Simulation summary

We ran LDA on an isolated sheet of 1T-VS2 (1 ML) and found that its formation enthalpy is -1.01 eV/atom. When a neutral missing N atom (VN) (site 3 of 6) in ordered Ga0.5Al0.5N [Cm] (periodic cell with 24 atoms) is calculated with HSE06, the calculated max. energy gap near E_F is 2.608 eV and the calculated E_gap (HOMO-LUMO) is 0.000 eV. We ran r2SCAN on B substituting for C (next to 1 Nb, 3 Ta and 2 Ti) in TiTa2NbC4 [P2/m] (25% B) and found that its N(E) within ~0.4 eV of E_F is 0.293 states/eV per atom. When an isolated sheet of BiSb3Se2Te4 [Pm] (2 monolayers) is calculated with PBE+D3 (remark: doubtful), the IP is 3.58 eV. We ran r2SCAN+D3(BJ) on an isolated sheet of W2MoS5Se [Cm] (2 monolayers) (remark: doubtful) and found that its IP is 5.68 eV. We ran PBEsol on a (110)-oriented NiIn4 surface [Ccce] (5.4 Å thin film) and found that its work function φ is 4.19 eV. When a neutral missing Mo atom (VMo) in a sheet of MoS2 (supercell of 36 atoms, under sulfur-rich conditions) is calculated with LAK (remark: doubtful: it includes the strain energy of another functional's geometry), the formation energy is 4.46 eV. We ran HSE06 on N substituting for C in a sheet of C (under +1.5% of biaxial strain in its plane, 5.56% N) (remark: doubtful: the k-mesh, or the interpolation on it, may be too coarse) and found that its total magnetic moment per cell is 0.000 μ_B and its maximum site-projected spin moment is 0.001 μ_B.